Calculated properties

Calculations on Hf$_3$Mo$_2$N$_5$ in R-3m with DFT (PBEsol) yield a density of states within about 0.2 eV of the Fermi energy of 0.431 states/eV per atom.

Calculations on Ni$_3$Zn$_3$Sn$_2$ in Pmm2 (-1% axial strain in the [001] direction) with DFT (PBE) yield a density of states within about 0.2 eV of the Fermi energy of 0.447 states/eV per atom, an E$_{strain}$ of 0.183 meV per atom and a uniaxial tensile stress (negative in compression) of -0.171 GPa.

Calculations on Ir2Co3Ni in C2/m (+2.4% uniaxial strain along [001]) with DFT (PBE) yield a density of states within about 0.2 eV of the Fermi energy of 1.306 states/eV per atom, a spin polarization near the Fermi level of -19.07 % and a max. atomic spin moment m$_s$ of 1.667 Bohr magnetons.

With DFT-LDA, we obtain for H$_2$TaNbS$_6$ in R3 a density of states within about 0.2 eV of the Fermi energy of 0.246 states/eV per atom.

With PW91, we obtain for HfZn$_2$ in Fd-3m (fixed HfW$_2$ cell) a density of states within about 0.2 eV of the Fermi energy of 1.183 states/eV per atom.

Calculations on WNb$_2$CrN$_4$ in P-3m1 with DFT (PBE) (remark: not the ground state) yield a density of states within about 0.2 eV of the Fermi energy of 0.367 states/eV per atom, a spin polarization near the Fermi level of 4.33 % and a max. atomic spin moment m$_s$ of 1.178 Bohr magnetons.

Calculations on Fe$_5$Co$_2$PdNi$_2$ in P4/mmm (+1.5% axial strain in the [001] direction) with vdW-DF-C09 yield a density of states within about 0.2 eV of the Fermi energy of 1.195 states/eV per atom, a spin polarization near the Fermi level of -74.28 % and a max. atomic spin moment m$_s$ of 2.916 Bohr magnetons.

With DFT (r2SCAN), we obtain for PbTi$_2$HfO$_6$ in R32 a density of states within about 0.2 eV of the Fermi energy of 0.309 states/eV per atom, a spin polarization near the Fermi level of 90.39 % and a max. atomic spin moment m$_s$ of 0.600 Bohr magnetons.